When the Al_Si-Oᵢ complex in beta-Si₃N₄ (charge -1, atom: N with 1 O at 1.51 Å, 2 Si at 1.74 Å and 1 Al at 1.95 Å, 1.5 Å from the defect) is calculated with r²SCAN, the QTAIM atomic charge of N in the ground state is -1.58 e and the shift in the QTAIM atomic charge of N from its value in the defect-free crystal is 0.73 e.